Simulation summary

tetragonal GeSi7C8 (space group P-4m2), on the lattice of SnSi7C8
functional: DFT (PBEsol)
calculated smallest direct gap: 1.268 eV

R-niobium(V) oxide, +2% uniaxial strain along [010]
functional: DFT (PBEsol)
lowest optical phonon at the zone centre (negative if imaginary): 120.9 cm⁻¹
mean electronic relative permittivity: 5.278
long-wavelength refractive index (mean over directions): 2.297
experiment: unstrained Nb2O5 (B, C2/c): refractive index = 2.64 (at 632.8 nm)

A15 RhNb3, +2% biaxial strain in the (111) plane
functional: hybrid DFT (HSE06)
lowest optical phonon at the zone centre (negative if imaginary): 104.7 cm⁻¹

ZnAl2GeN4 (space group Pm)
functional: DFT (PBEsol)
lowest optical phonon at the zone centre (negative if imaginary): 136.3 cm⁻¹

RbBiSTe (space group R3m)
functional: PET-OMat-S+D3(BJ) (machine-learned potential)
shear modulus (Hill average): 18.51 GPa
Young's modulus (Hill average): 46.79 GPa
elastic constant C11: 59.69 GPa
elastic constant C12: 17.09 GPa
elastic constant C13: 22.41 GPa
elastic constant C33: 53.68 GPa

FeMnNi (space group I4mm)
functional: MACE-MPA-0 (machine-learned potential)
volume: 11 Å³ per atom

orthorhombic gold diantimonide (space group Pnnm)
functional: DFT (PBEsol)
lowest optical phonon at the zone centre (negative if imaginary): 41.75 cm⁻¹

tetragonal ZnBe2Se2Te (space group I-4m2)
functional: DFT (PBEsol)
static permittivity: 9

monoclinic Pd4YLa3O10 (space group Pm)
functional: DFT (PBEsol)
transverse speed of sound in a polycrystal: 2.700 km/s
elastic Debye temperature: 380.4 K

monoclinic Zn3Sr2BaO6 (space group C2), at 6 GPa
functional: r²SCAN+SOC
calculated band gap: 3.0 eV

tetragonal ZnPtMg2Sr (space group I4mm)
functional: DFT (PBEsol)
remark: without LO-TO splitting
top optical phonon: 278 cm⁻¹

tetragonal ZrZnCu2Se4 (space group I-42m), +1.5% shear strain between [001] and [100]
functional: MACE-MPA-0 (machine-learned potential)
energy relative to the unstrained cell: 0.143 meV/atom
shear stress: 0.127 GPa

SrVF6 (space group R-3m), +2% biaxial strain in the (11-20) plane, other dimensions held
functional: hybrid DFT (HSE06)
net moment: 0.1 μB per atom

cubic AlNiFeTa (space group F-43m)
functional: DFT (r2SCAN)
lowest optical phonon at the zone centre (negative if imaginary): 199.1 cm⁻¹

rhombohedral Al5PSb4 (space group R3m), at 3 GPa
functional: DFT (r2SCAN)
volume: 26 Å³ per atom

orthorhombic BeSr2Sb2 (space group Cmc21)
functional: DFT (PBEsol)
bulk modulus: 35 GPa

AlScN2 (space group C2/m), +1.5% biaxial strain in the (100) plane
functional: DFT (r2SCAN)
volume: 10 Å³ per atom

tetragonal AlInZr2 (space group P4/mmm), +1% biaxial strain in the (100) plane, other dimensions held
functional: HISS
remark: without LO-TO splitting
top optical phonon: 299 cm⁻¹

BaSnS3 (space group R-3c)
functional: DFT-LDA
remark: doubtful: it includes the strain energy of another functional's geometry
energy of formation: -1.2 eV per atom

tetragonal Cd2SiS4 (space group I-42m), +3% uniaxial strain along [100]
functional: DFT (r2SCAN)
static permittivity: 9

La6Al2O (space group Fm-3m), +1.5% uniaxial strain along [110]
functional: MACE-MPA-0 (machine-learned potential)
volume: 28 Å³ per atom

tetragonal Ti4Si3Pd (space group P4/mmm)
functional: PET-MAD-S 1.6 (machine-learned potential)
energy of formation: -0.6 eV per atom

trigonal HfSeTe (space group P3m1)
functional: HSE06+D3(BJ)
density of states within about 0.2 eV of the Fermi level: 0.068 states/eV per atom

orthorhombic BeCsBr2Cl (space group Cmc21)
functional: MS2
remark: doubtful: it includes the strain energy of another functional's geometry
energy of formation: -1.6 eV per atom

orthorhombic AgAuCa (space group Imm2)
functional: DFT (PBEsol)
volume: 22 Å³ per atom

thortveitite (scandium disilicate), at 3 GPa
functional: revTPSS
calculated smallest direct gap: 4.873 eV

rhombohedral CdMg4S5 (space group R3m)
functional: DFT (PBEsol)
mean electron mass: 0.24 electron masses

tetragonal AgCsPo (space group P4/nmm)
functional: DFT (PBEsol)
volume: 36 Å³ per atom

orthorhombic WSi3C4 (space group Amm2), -4.5% biaxial strain in the (001) plane
functional: DFT (PBEsol)
remark: without LO-TO splitting
top optical phonon: 865 cm⁻¹

GaAl5P5As (space group Cm)
functional: DFT (r2SCAN)
lowest optical phonon at the zone centre (negative if imaginary): 89.06 cm⁻¹
mean electronic relative permittivity: 7.814
long-wavelength refractive index (mean over directions): 2.795

Mg2ZnCdTe4 (space group Pm), -2.4% biaxial strain in the (001) plane
functional: DFT (PBEsol)
lowest optical phonon at the zone centre (negative if imaginary): 26.82 cm⁻¹
mean electronic relative permittivity: 6.993
long-wavelength refractive index (mean over directions): 2.644

Sn3Pb5O12 (space group P1)
functional: DFT (r2SCAN)
remark: doubtful
static permittivity: 24